Calculated properties

## CaMg2Al2Se6 (No. 1)
rSCAN results
remark: doubtful: it includes the strain energy of another functional's geometry
energy of mixing from Mg3Al2Se6 and Ca3Al2Se6 in the R3 structure: 17.93 meV/atom